Simulation summary

When a surface N atom (bonded to H and Si, and to O of the adsorbate; donating an H bond to O; 1.3 Å below the adsorbate-free surface's top heavy atom) beside adsorbed atomic O on β-Si3N4(0001) (6.0 OH/nm², 6.0 NH/nm²) (adsorbate coverage of 0.67 per nm²) is calculated with r²SCAN+rVV10 (remark: the surface is metastable, as it has a lower form; a bond of the surface opens), the N-H bond distance is 1.01 angstrom, the N-Si bond distance is 1.72 angstrom, the bond length between surface N and adsorbate O is 1.44 angstrom and the hydrogen-bond distance from the donated H to the O acceptor is 2.13 angstrom.